Calculated properties

Cd2HgS3 (space group Cm), Sb_S (next to 2 Cd and 2 Hg), substitution level 1/15 | PBE (remark: doubtful) | net spin moment of the cell: 0.001 μB | largest spin moment on one atom: 0.000 μB
InTe (space group Fm-3m), (001) surface, 9.2 Å film | PBE | density of states within about 0.2 eV of the Fermi level: 0.398 states/eV per atom
L12 AuPd3, (111) surface, 9.1 Å thick | PBEsol | mean distance to the nearest neighbour: 2.760 Å | distance between the film's outermost nuclei: 6.911 Å | shortest distance between two atoms: 2.755 Å
ZrSSe (space group P3m1), neutral S_Se (site 2 of 3), 36-atom supercell, referenced to the pure elements | PBE+D3(BJ) | formation energy: -0.49 eV
Hf3Rh3Si2Ge (space group P-6) | r2SCAN (remark: doubtful: the cell and its end members may not have kept one structure) | energy of mixing from HfRhGe and HfRhSi in the P-62m structure: -9.012 meV/atom
rhombohedral Bi, (0001) surface, 7.8 Å thick | PBEsol+SOC | density of states within about 0.2 eV of the Fermi level: 0.188 states/eV per atom
Li4Zn4AsP3 (space group P-43m) | PBE | electron effective mass: 0.25 m_e
VGaSb (space group P3112) | PET-OMat-S (machine-learned potential) | shear modulus (Hill average): 73.58 GPa | Young's modulus (Hill average): 184.5 GPa | elastic constant C11: 208.5 GPa | elastic constant C12: 62.52 GPa | elastic constant C13: 85.82 GPa | elastic constant C33: 248.3 GPa
B2AsSb (space group R3m), neutral V_B (next to 3 As and 1 Sb), 28-atom supercell, referenced to the pure elements | revPBE+D3(BJ) (remark: doubtful: it includes the strain energy of another functional's geometry) | formation energy: 1.72 eV
Te5Se (space group C2), (100) surface, 17.6 Å thick | HSE06 | calculated smallest direct gap: 1.022 eV
Al5InP4As2 (space group Cm) | GFN1-xTB (tight binding) | shear modulus (Hill average): 30.05 GPa | Young's modulus (Hill average): 78.31 GPa | highest zone-centre vibration of the computed cell: 393.6 cm⁻¹ | energy of mixing from In3P2As and Al3P2As in the Cm structure: -106.2 meV/atom
MgCd4Se2Te3 (space group I-4m2), (100) surface, 4.5 Å thick | PBEsol | ionization potential: 5.39 eV
Y4Pt4SnGe3 (space group P-43m) | r2SCAN | volume: 22.6 Å³/atom
2H-WTe2 (space group P63/mmc), sheet, 4 layers | rev-vdW-DF2 | electron affinity: 3.96 eV
Al2CS (space group Cm), neutral V_Al (4-fold site), (11-20) biaxial strain ε = -1.6% (indexed on the ordered crystal's axes), 32 atoms per cell | PBEsol | largest shift of a host atom: 0.250 Å
GeSi5N8 (space group Pm), neutral V_N (site 8 of 8), 28-atom supercell, referenced to the pure elements | r2SCAN (remark: doubtful) | formation energy: 6.21 eV